| compound | case | method | remark | trap energy ET − EV for the +1/-1 transition, with respect to the InAs valence band [eV] |
|---|---|---|---|---|
| interstitial H near the Al2O3–InAs(001) interface (In-terminated InAs) | 7.1 Å into the InAs from interface 1, the upper cation-terminated (001) face of InAs against Al2O3, bonded to 1 As at charge +1, bonded to 1 In at charge -1 | TASK | one site in one model; one charge is only metastable; its depth differs with its charge; the same calculation in HSE06 missed its lab check | 0.78 |